[r2SCAN+U] Mn2Rb3Cl4F3 in Imm2: average spin moment per Mn atom including induced moments = 5 μB
[DFT-r2SCAN] Fe2K4O5 in P2_1/c: average spin moment per Fe atom including induced moments = 4.7 μB
[DFT-r2SCAN] CoCaP in P4/nmm: average spin moment per Co atom including induced moments = 0.51 μB
[DFT-r2SCAN] CoNiLa2O6 in P2_1/c: average spin moment per Ni atom including induced moments = 1.67 μB, average spin moment per Co atom including induced moments = 1.32 μB
[r2SCAN+U] ZnMoF5 in P21/c: average spin moment per Mo atom including induced moments = 3 μB
[DFT-r2SCAN] InScY2 in P2_1/m: average spin moment per Sc atom including induced moments = 0.34 μB
[r2SCAN+U+rVV10] alpha-MoCl3 in C2/m: average spin moment per Mo atom including induced moments = 3 μB
[r2SCAN+U] Lu2EuPo4 in P2/m: average spin moment per Eu atom including induced moments = 6.97 μB
[r2SCAN+U] SnCrSbO6 in P-31c: average spin moment per Cr atom including induced moments = 3 μB
[DFT-r2SCAN] NiZnMg14O16 in Pmmm: average spin moment per Ni atom including induced moments = 1.93 μB
[DFT-r2SCAN] SnNiGdLi in F-43m: average spin moment per Gd atom including induced moments = 7 μB
[DFT-r2SCAN] TiMn2Sr3O9 in P-3m1: average spin moment per Mn atom including induced moments = 2.93 μB
[DFT-r2SCAN] Mn5CrO8 in C2/m: average spin moment per Cr atom including induced moments = 2.86 μB
[r2SCAN+U] MnYO4 in I4_1/amd: average spin moment per Mn atom including induced moments = 2 μB
[DFT-r2SCAN] FeCs3Se3 in Cmce: average spin moment per Fe atom including induced moments = 4.7 μB
[DFT-r2SCAN] PtFeSrO6 in P312: average spin moment per Fe atom including induced moments = 2.86 μB, average spin moment per Pt atom including induced moments = 0.81 μB
[DFT-r2SCAN] BaNbV2O8 in C2/m: average spin moment per Nb atom including induced moments = 0.42 μB, average spin moment per V atom including induced moments = 0.28 μB
[r2SCAN+U] Li4MnSbO6 in C2: average spin moment per Mn atom including induced moments = 4 μB
[DFT-r2SCAN] IrRuMgBa3O9 in P-3m1: average spin moment per Ru atom including induced moments = 2.71 μB, average spin moment per Ir atom including induced moments = 1.68 μB
[DFT-r2SCAN] GdSeO3Cl in Pnma: average spin moment per Gd atom including induced moments = 7 μB
[DFT-r2SCAN] IrCrGaO6 in P4_2nm: average spin moment per Cr atom including induced moments = 2.23 μB, average spin moment per Ir atom including induced moments = 0.67 μB
[DFT-r2SCAN] Ba3Fe2O7 in I4/mmm: average spin moment per Fe atom including induced moments = 3.98 μB
[DFT-r2SCAN] SnVTi in I4/mmm (remark: With all its spins parallel, the crystal lies 75 meV per spin above this order in r2SCAN, which is far less than in the model. So its spins don't follow the model, and none of these values can be relied on): average spin moment per V atom including induced moments = 1.27 μB
[DFT-r2SCAN] Al9Fe2Mg in P6/mmm: average spin moment per Fe atom including induced moments = 0.78 μB
[DFT-r2SCAN] BaMg4Mn6O15 in Im-3m: average spin moment per Mn atom including induced moments = 3.65 μB
[r2SCAN+rVV10] C10H8CuN2O6V2 in P-1: average spin moment per Cu atom including induced moments = 1 μB
[r2SCAN+rVV10] GdLiCs2Br6 in Fm-3m: average spin moment per Gd atom including induced moments = 7 μB
[r2SCAN+U] AlFeLiF6 in P4_2nm: average spin moment per Fe atom including induced moments = 4 μB
[DFT-r2SCAN] PaVSiO6 in P312: average spin moment per V atom including induced moments = 2 μB
[DFT-r2SCAN] calcium iridate in Cmcm: average spin moment per Ir atom including induced moments = 0.90 μB
[r2SCAN+rVV10] MgGdRbTe3 in Cmcm: average spin moment per Gd atom including induced moments = 7 μB
[r2SCAN+U] V2SrF6 in P-31m: average spin moment per V atom including induced moments = 3 μB